## Ta in Im-3m, at 12 GPa
PET-OMAD-S (machine-learned potential) results
polycrystalline P-wave velocity: 3.814 km/s
shear sound speed (polycrystalline): 1.337 km/s
Debye temperature derived from elastic moduli: 177.3 K
experimental value: Ta (Im-3m) at ambient pressure: longitudinal speed of sound 4.16 km/s (300 K, Hill average of single-crystal elastic constants), transverse speed of sound 2036 m/s (293 K), Debye temperature 240 K (calorimetric, limit at 0 K)

## ZnSiN2 in P3m1, -1% biaxial strain in the (0001) plane
GGA-PBEsol results
polycrystalline P-wave velocity: 8.146 km/s
shear sound speed (polycrystalline): 4.442 km/s
Debye temperature derived from elastic moduli: 678.8 K

## K3AuO in Pm-3m, -1% biaxial strain in the (001) plane
GGA-PBEsol results
polycrystalline P-wave velocity: 3.184 km/s
shear sound speed (polycrystalline): 1.817 km/s
Debye temperature derived from elastic moduli: 199.0 K

## cubic Mo₆SiGe in Pm3̄, No. 200
GGA-PBEsol results
polycrystalline P-wave velocity: 6.779 km/s
shear sound speed (polycrystalline): 3.730 km/s
Debye temperature derived from elastic moduli: 506.4 K

## zinc-blende gallium arsenide in F4̄3m, No. 216, at 6 gigapascals
PET-OMAD-S (machine-learned potential) results
polycrystalline P-wave velocity: 5.020 km/s
shear sound speed (polycrystalline): 2.606 km/s
Debye temperature derived from elastic moduli: 314.6 K
experimental value: GaAs (F-43m) at ambient pressure: transverse speed of sound 3.35 km/s (300 K), Debye temperature 362 K (273.2 K, calorimetric); GaAs (cubic, F-43m) at ambient pressure: longitudinal speed of sound 5.2 km/s

## orthorhombic HfTiGe₂Si₂ in F222, No. 22
r²SCAN results
polycrystalline P-wave velocity: 5.992 km/s
shear sound speed (polycrystalline): 3.689 km/s
Debye temperature derived from elastic moduli: 481.8 K

## cubic potassium zinc fluoride
GGA-PBEsol results
polycrystalline P-wave velocity: 5.678 km/s
shear sound speed (polycrystalline): 3.022 km/s
Debye temperature derived from elastic moduli: 423.6 K
experimental value: longitudinal speed of sound 5.733 km/s (perovskite, 295 K, Hill average of measured single-crystal constants, ultrasonic pulse), transverse speed of sound 3.121 km/s (cubic perovskite, 295 K, isotropic Hill average of measured single-crystal elastic constants, ultrasonic pulse), Debye temperature 437.3 K (cubic perovskite, 295 K, from elastic constants, from Hill-average sound velocities, ultrasonic pulse)

## TaW3 in Fm-3m
GGA-PBEsol results
polycrystalline P-wave velocity: 5.003 km/s
shear sound speed (polycrystalline): 2.642 km/s
Debye temperature derived from elastic moduli: 348.3 K

## cubic dicobalt phosphide in Fm3̄m, No. 225
SevenNet-0 (machine-learned potential) results
polycrystalline P-wave velocity: 6.222 km/s
shear sound speed (polycrystalline): 2.796 km/s
Debye temperature derived from elastic moduli: 415.6 K

## rock-salt cesium fluoride
GGA-PBEsol results
polycrystalline P-wave velocity: 2.919 km/s
shear sound speed (polycrystalline): 1.516 km/s
Debye temperature derived from elastic moduli: 169.6 K
experimental value: Debye temperature 245 K

## cubic YPtAs in F4̄3m, No. 216
GGA-PBEsol results
polycrystalline P-wave velocity: 4.181 km/s
shear sound speed (polycrystalline): 2.006 km/s
Debye temperature derived from elastic moduli: 242.6 K

## Heusler YCu₂In in Fm3̄m, No. 225
PET-OMAD-S (machine-learned potential) results
polycrystalline P-wave velocity: 4.211 km/s
shear sound speed (polycrystalline): 2.163 km/s
Debye temperature derived from elastic moduli: 277.9 K

## rock-salt scandium bismuthide
PET-OMAD-S (machine-learned potential) results
polycrystalline P-wave velocity: 3.618 km/s
shear sound speed (polycrystalline): 2.085 km/s
Debye temperature derived from elastic moduli: 232.2 K

## monoclinic AlIn₃N₄ in Cm, No. 8
GGA-PBEsol results
polycrystalline P-wave velocity: 6.101 km/s
shear sound speed (polycrystalline): 3.198 km/s
Debye temperature derived from elastic moduli: 440.6 K

## wurtzite aluminum nitride, +1% equibiaxial strain in (0001)
GGA-PBEsol results
polycrystalline P-wave velocity: 10.40 km/s
shear sound speed (polycrystalline): 6.079 km/s
Debye temperature derived from elastic moduli: 913.7 K
experimental value: unstrained AlN (P63mc): longitudinal speed of sound 10.72 km/s (ceramic, hot pressed, 2 um grains, 1% voids), transverse speed of sound 6280 m/s (ceramic); unstrained AlN (wurtzite, P63mc): Debye temperature 1150 K

## VRuSi in F-43m
MACE-MPA-0 (machine-learned potential) results
polycrystalline P-wave velocity: 6.443 km/s
shear sound speed (polycrystalline): 3.012 km/s
Debye temperature derived from elastic moduli: 401.4 K